Simulation summary

With GGA-PBEsol, we obtain for TaNb₃C₂ (tantalum niobium carbide) (Pmn2₁) a N(E) within ~0.4 eV of EF of 0.403 states/eV per atom.